Cd2Bi2S4IBr (Cm, No. 8), biaxially strained by +3.6% in the (001) plane, cell otherwise fixed / PET-OMAD-S (machine-learned potential) / strain energy: 16.52 meV atom⁻¹ / average in-plane stress (tensile positive): 2.591 GPa
Si3Ge2Sn (P3m1, No. 156), (0001) biaxial strain, ε = +3.6% / LAK / strain energy: 31.44 meV atom⁻¹ / average in-plane stress (tensile positive): 5.410 GPa
TiNbCN (R3m), +1.12% shear strain between [1-100] and [0001] / MACE-MPA-0 (machine-learned potential) / strain energy: 0.681 meV atom⁻¹ / shear stress τ: 1.882 GPa
Si2O3H2 (R-3, No. 148), ε_[0001] = -1.2%, uniaxial / PET-OMAD-S+D3(BJ) (machine-learned potential) / strain energy: 0.089 meV atom⁻¹ / uniaxial stress σ (positive in tension): -0.230 GPa
magnesium cadmium zinc oxide (Mg2CdZn3O6) (P3m1, No. 156), biaxially strained by +3% in the (0001) plane, cell otherwise fixed / MACE-MPA-0 (machine-learned potential) / strain energy: 16.76 meV atom⁻¹ / average in-plane stress (tensile positive): 6.420 GPa
Sn2GeSiO8 (Cmmm, No. 65), +2.4% strain along the [001] axis, no transverse cell relaxation / PBEsol / strain energy: 7.917 meV atom⁻¹ / uniaxial stress σ (positive in tension): 10.33 GPa
Hf2Zr4C3N3 (C2/m, No. 12), (100) biaxial strain, ε = -1.2% / PET-OMAD-S (machine-learned potential) / strain energy: 5.456 meV atom⁻¹ / average in-plane stress (tensile positive): -6.106 GPa
AlBNAs (P-6m2, No. 187), biaxially strained by +1% in the (0001) plane, cell otherwise fixed / PET-OMat-S+D3(BJ) (machine-learned potential) / strain energy: 4.903 meV atom⁻¹ / average in-plane stress (tensile positive): 4.984 GPa
wurtzite InSb (P63mc, No. 186), (0001) biaxial strain, ε = +2% / LDA / strain energy: 7.584 meV atom⁻¹ / average in-plane stress (tensile positive): 1.731 GPa
SiSn (C2/c, No. 15), (001) biaxial strain, ε = -0.5% / MACE-MPA-0 (machine-learned potential) / strain energy: 0.322 meV atom⁻¹ / average in-plane stress (tensile positive): -0.381 GPa
intermetallic GaAl (R-3m, No. 166), (0001) biaxial strain, ε = -1% / PBE+D4 (remark: doubtful: the k-mesh, or the interpolation on it, may be too coarse) / strain energy: 1.510 meV atom⁻¹ / average in-plane stress (tensile positive): -1.439 GPa
tantalum chromium silicide (TaCr3Si4) (R3, No. 146), ε_[0001] = +2%, uniaxial / PET-OMat-S (machine-learned potential) / strain energy: 4.382 meV atom⁻¹ / uniaxial stress σ (positive in tension): 5.223 GPa
intermetallic LaCu2Sn2 (P4/nmm, No. 129), +4.5% strain along the [001] axis, no transverse cell relaxation / PBE / strain energy: 14.14 meV atom⁻¹ / uniaxial stress σ (positive in tension): 4.554 GPa
iron cobalt silicide (FeCoSi4) (R-3m, No. 166), (0001) biaxial strain, ε = -2.4% / PBEsol (remark: doubtful) / strain energy: 11.17 meV atom⁻¹
layered hexagonal AlN, (10-10) biaxial strain, ε = -1.5% / rev-vdW-DF2 / strain energy: 4.347 meV atom⁻¹ / average in-plane stress (tensile positive): -4.770 GPa
Sn3Ge3Si2 (P3m1), +1% biaxial strain in the (11-20) plane / SevenNet-0 (machine-learned potential) / strain energy: 1.161 meV atom⁻¹ / average in-plane stress (tensile positive): 0.693 GPa
hafnium zirconium oxide (Hf3ZrO8) (P-4m2, No. 115), (100) biaxial strain, ε = -1% / PBE / strain energy: 2.091 meV atom⁻¹ / average in-plane stress (tensile positive): -2.779 GPa
zirconium titanium nitride (ZrTi4N5) (Immm, No. 71), (001) biaxial strain, ε = +2% / GFN1-xTB (tight binding) / strain energy: 10.89 meV atom⁻¹ / average in-plane stress (tensile positive): 8.128 GPa
sodium lithium fluoride (Na2LiF3) (P-3m1, No. 164), (0001) biaxial strain, ε = -2% / PET-OMAD-S (machine-learned potential) / strain energy: 3.230 meV atom⁻¹ / average in-plane stress (tensile positive): -2.513 GPa
GeSi2O6 (C222, No. 21), (001) biaxial strain, ε = -1.5% / rigid-ion Morse (force field) / strain energy: 2.772 meV atom⁻¹ / average in-plane stress (tensile positive): -2.000 GPa
Mg4SnSiO8 (F-43m, No. 216), biaxially strained by +3% in the (001) plane, cell otherwise fixed / rigid-ion Morse (force field) / strain energy: 17.26 meV atom⁻¹ / average in-plane stress (tensile positive): 7.745 GPa
ScInSi2O7 (C2, No. 5), +3% shear, axes [010] and [001] / SevenNet-0 (machine-learned potential) / strain energy: 2.722 meV atom⁻¹ / shear stress τ: 2.392 GPa
VMoN2 (P3m1), -1.5% biaxial strain in the (0001) plane / MACE-MPA-0 (machine-learned potential) / strain energy: 8.842 meV atom⁻¹ / average in-plane stress (tensile positive): -10.31 GPa
cubic perovskite BaRuO3, +1.5% shear, axes [110] and [001] / PBE (remark: doubtful) / strain energy: 0.819 meV atom⁻¹ / shear stress τ: 1.292 GPa